{"compound": "diamond-cubic Ge", "space_group": "Fd-3m", "experiment": "a = 5.65 Å (single crystal, 300 K), density 5.323 g/cm³ (cubic, 298 K)", "method": "PBEsol", "length of lattice vector a [Å]": 5.671, "crystal density [g/cc]": 5.289, "avg. NN distance r_NN [Å]": 2.456, "minimum first-shell coordination distance d_min of Ge [Å]": 2.456, "maximum first-shell bond length around germanium [Å]": 2.456}
{"compound": "fcc Ca", "system": "-1% biaxial strain in the (111) plane", "experiment": "unstrained Ca (fcc, Fm-3m): a = 5.57 Å (298 K); unstrained Ca (α, Fm-3m): density 1.55 g/cm³ (300 K)", "method": "PBEsol", "length of lattice vector a [Å]": 5.428, "crystal density [g/cc]": 1.665, "avg. NN distance r_NN [Å]": 3.819, "minimum first-shell coordination distance d_min of Ca [Å]": 3.819, "maximum first-shell bond length around calcium [Å]": 3.857, "relative change in the (111) interplanar spacing [%]": 0.491}